Computed values

Within RPBE on rescaled PBEsol geometries, the solute Co on the (111) surface of Cu in Fm-3m (unreconstructed, with the B step (close-packed, with a triangular microfacet), on the vicinal (332) surface with terraces 11.7 Å wide, one Co per 7.6 Å of step) (remark: the same calculation in r2SCAN+rVV10 missed its lab check) is found to have a step binding energy (most stable step site vs. most stable terrace site, positive if the step is favored) of 0.13 eV, a change in step energy per unit length on moving Co from the terrace to the step of -17 meV/Å, a log10 enrichment factor of the preferred step site over the preferred terrace site from dilute-limit Boltzmann statistics at 25 °C of 2.2, a log10 enrichment factor of the preferred step site over the preferred terrace site from dilute-limit Boltzmann statistics at 200 °C of 1.4 and a log10 enrichment factor of the preferred step site over the preferred terrace site from dilute-limit Boltzmann statistics at 400 °C of 1.0.

Within optB86b-vdW on r2SCAN geometries, substitutional Cu on the Ni site (Cu_{Ni}) in trigonal Ni-Al compound Ni₂Al₃ in P3̄m1 (remark: not checked against measurements) is found to have a dissolution energy of Cu with elemental bulk Cu and Ni as reference states of 0.84 eV.